Simulation summary

Compound; Space group; System; Functional; Remark; ⁹¹Zr isotropic hyperfine coupling constant [MHz]
monoclinic ZrO2; P21/c; Al on Zr's site, charge 0, spin 1/2, about C1 symmetry, nucleus: Zr with 7 O at 2.03 to 2.34 Å, 2.34 Å from the atom with the most spin; r2SCAN on HSE06 geometries; "a lower, rearranged state exists; the isotropic part is numerically unsure by about 3 MHz; the isotropic part lacks core polarization; in a test radical the isotropic part was over 25% off the all-electron value"; 8.70
monoclinic HZO; Pc, monoclinic; Ti atom occupying a Hf lattice site, polar orthorhombic phase, Hf and Zr in alternate (001) planes, charge -1, spin 1/2, about C1 symmetry, nucleus: Zr with 7 O at 2.05 to 2.25 Å, 3.42 Å from the atom with the most spin; r2SCAN on HSE06 geometries; "hardly checked against measurements for such a metal; the isotropic part is numerically unsure by about 3 MHz; the isotropic part lacks core polarization; in a test radical the isotropic part was over 25% off the all-electron value"; -4.38